| compound | space group | system | theory | frequency of the lowest Γ-point optical mode (negative values denote imaginary frequencies) [cm^-1] |
|---|---|---|---|---|
| monoclinic Na2NiZnO4 | P2/m | [100] axis strained uniaxially by +2.4% | HSE06 hybrid DFT | 100.6 |
| trigonal HfSnPtS6 | P3m1 | - | rVV10 | 22.61 |